Q: What does r2SCAN+rVV10 give for the etch step F2(g) → F (on a further Si) + F (on the site's own Si and its neighbour Ge), with the surface's Si-Ge parted (the first reaction of F2 near the Si-Si back bond of (*Ge)(*GeF)(*Si)SiF) on Si0.5Ge0.5(100)-(2×1):F (one F per dimer atom) (at a site with one Si that starts bonded to F at 1.59, Si at 2.35, Ge at 2.39 and Ge at 2.47 Å, 1.22 nm² cell) (remark: one random arrangement of the alloy)?
A: The Δμ_z per cell (surface with adsorbed products − initial surface, z pointing out of the surface) is -0.01 e Å.

Q: What does r2SCAN+rVV10 give for the etch step (*Ge)2(*GeH)GeH + HF(g) + NH3(g) → (*Ge)2(*GeH)GeF + H2(g) + NH3(g) (HF replacing H, with NH3 as the proton's relay) on Ge(100)(2×1) with two H atoms per dimer (one on each Ge) (1.28 nm² cell)?
A: The μ_⊥(TS) − μ_⊥(initial surface) per cell, positive toward the vacuum is 0.28 e Å, the Hirshfeld charge on the reacting Ge atom at the transition state is 0.18 e, the Hirshfeld charge on the reacting F atom at the transition state is -0.27 e, the Hirshfeld charge on the reacting N atom at the transition state is -0.10 e and the change in perpendicular dipole moment per cell from the starting surface to the end of the step (positive towards the vacuum, any evolved gas removed) is -0.22 e Å.

Q: What does r2SCAN+rVV10 give for the reaction BH2* + H* → BH* + H2(g) (elimination from an adsorbed fragment; the group's H leaves with the other site's H, and its B atom bonds to that site) at two bonded surface atoms (Si-BH2 and Si-H) on otherwise hydrogen-covered (110) surface of silicon (1.25 nm² cell)?
A: The net change over the step in the simulation cell's out-of-plane dipole (positive outwards, initial surface to final surface, any gas-phase product removed) is -0.03 e Å.

Q: What does r2SCAN+rVV10 give for the etch step (*O)3SiF + HF(g) + HF(g) → (*O)2SiF2 + *OH + HF(g) (HF breaking the Si-O back bond, with a second HF as the proton's relay) on amorphous SiO2 terminated with free OH groups at 1.4 per nm² (at the Si that starts bonded to F at 1.58, O at 1.63, O at 1.63 and O at 1.65 Å, whose 1.65 Å bond breaks, 1.45 nm² cell) (remark: one patch of a glass that a learned potential made; one site of one small amorphous model; other bonds change too; the surface is metastable, as it has a lower form)?
A: The μ_⊥(TS) − μ_⊥(initial surface) per cell, positive toward the vacuum is -0.01 e Å, the top of the slab's occupied states relative to vacuum at the end of the step, with any evolved gas removed is -7.82 eV, the lowest unoccupied energy level of the slab relative to vacuum after the reaction step and removal of any gaseous product is -1.98 eV and the change in perpendicular dipole moment per cell from the starting surface to the end of the step (positive towards the vacuum, any evolved gas removed) is -0.02 e Å.

Q: What does r2SCAN+rVV10 give for the etch step *Ga + *NH2 + HCl(g) → *Ga-Cl + NH3(g) (HCl turning NH2 into NH3; once the site has reacted with 2 HCl) on bare (10-10) surface of GaN (0.99 nm² cell)?
A: The change in perpendicular dipole moment per cell from the starting surface to the end of the step (positive towards the vacuum, any evolved gas removed) is -0.21 e Å.

Q: What does r2SCAN+rVV10 give for the reaction Al (adatom) + Sb (top layer) → Al (top layer) + Sb (adatom) (incorporation of an adatom) on clean Si(001)-2×1, with its top layer of Sb (2.36 nm² cell)?
A: The change in the cell's outward dipole (with Al in the top layer, and the Sb atom that it displaced as an adatom nearby, from the slab with Al as an adatom) is -0.04 e Å.

Q: What does r2SCAN+rVV10 give for the etch step NF3(g) → F (on 2 Mo) + NF2 (near the surface, with no covalent bond to it) (NF3 breaking its N-F bond) on monolayer MoS2, with one top S in 16 missing (1.40 nm² cell)?
A: The μ_⊥(TS) − μ_⊥(initial surface) per cell, positive toward the vacuum is 0.08 e Å.

Q: What does r2SCAN+rVV10 give for the etch step (*C)3Si(OH) + HCl(g) → (*C)3SiCl + H2O(g) (HCl replacing OH) on SiC (4H polytype, (0001) surface, one OH on every top Si) (0.98 nm² cell) (remark: on the hexagonally stacked one of this polytype's two terraces; the saddle may be that of another motion)?
A: The μ_⊥(TS) − μ_⊥(initial surface) per cell, positive toward the vacuum is -0.93 e Å.

Q: What does r2SCAN+rVV10 give for the reaction As4(g) → As4* (adsorption of a growth species) on clean GaP(001)-2×4 with mixed dimers (2.36 nm² cell)?
A: The change in the cell's outward dipole (with the molecule adsorbed, from the slab before adsorption) is 0.13 e Å.

Task: estimate the r2SCAN+rVV10 result for the etch step (*N)2(*NH)Zr(NH2) + HCl(g) → (*N)2(*NH)ZrCl + NH3(g) (HCl replacing NH2; Zr in place of the reacting Si atom; the site also has a dative bond to *NH) on NH2/NH-terminated β-Si3N4(0001) (6.0 NH2/nm², 6.0 NH/nm²) (1.50 nm² cell).
Answer: change in perpendicular dipole moment per cell from the starting surface to the end of the step (positive towards the vacuum, any evolved gas removed) -0.42 e Å

Q: What does r2SCAN+rVV10 give for the etch step HF(g) → F (on 1 Al) + H (on 1 O) (HF splitting its H-F bond, starting over Al and O) on non-crystalline Al2O3 bearing 7.2 fluorine atoms per nm² (1.11 nm² cell) (remark: one patch of a glass that a learned potential made; the product has a lower form; the surface is metastable, as it has a lower form)?
A: The Δμ_z per cell (surface with adsorbed products − initial surface, z pointing out of the surface) is -0.14 e Å.

Q: What does r2SCAN+rVV10 give for the etch step HF(g) → F (on 1 Ga) + H (on 1 O) (HF splitting its H-F bond, starting over Ga and O) on fluorinated β-Ga2O3(010), with 2.9 terminal F and 8.7 bridging F per nm² (1.37 nm² cell) (remark: the surface is metastable, as it has a lower form)?
A: The Δμ_z per cell (surface with adsorbed products − initial surface, z pointing out of the surface) is -0.06 e Å.

Q: What does r2SCAN+rVV10 give for the reaction Al(CH3)3(g) → Al(CH3)2* + CH3* (dissociative adsorption; Al(CH3)2 goes to the P atom and CH3 to the In atom) at two bonded surface atoms (bare In and bare P) on bare (110) face of InP (1.47 nm² cell)?
A: The change in the slab's outward dipole per supercell on going from the initial surface to the saddle point is 0.19 e Å and the change in the cell's outward dipole (with the products adsorbed, from the surface before the step) is 0.26 e Å.

Task: estimate the r2SCAN+rVV10 result for the etch step *AlF + *NH + HCl(g) → *AlF-Cl + *NH-H (HCl splitting its H-Cl bond over AlF and NH) on AlN(10-10), with one F on each top Al and one H on each top N (0.93 nm² cell).
Answer: Δμ_z per cell (surface with adsorbed products − initial surface, z pointing out of the surface) -0.10 e Å

Q: What does r2SCAN+rVV10 give for the etch step HBr(g) → Br (on 1 Zr) + H (on 1 O) (HBr splitting its H-Br bond, starting over Zr and O) on fluorinated monoclinic ZrO2(-111), with 18.0 F per nm² (1.33 nm² cell) (remark: a surface atom is also pulled from its site; the surface is metastable, as it has a lower form)?
A: The Δμ_z per cell (surface with adsorbed products − initial surface, z pointing out of the surface) is 0.03 e Å.